orthorhombic Hg2MgSTe2(100) surface (space group Imm2, no. 44), slab thickness = 8.9 Å by PBEsol → electron affinity 4.7 eV
In3GaN2As2 (space group Fmm2) by PET-OMat-S (machine-learned potential) → longitudinal speed of sound in a polycrystal 4.510 km/s, transverse speed of sound in a polycrystal 2.368 km/s, elastic Debye temperature 286.8 K